CoNiPtSi6 [Imm2] / PBEsol / mean nearest-neighbour (NN) distance of platinum for a coordination number of 8 2.467 Å